Calculated properties

trigonal B6N3As2P (P31m), (10-10) facet, 8.9 Å slab / DFT-PBE / γ_surf: -1.0 J m-2
orthorhombic CdAs (Pbca), (010) facet, 7.8 Å slab / DFT (LDA) / γ_surf: 0.6 J m-2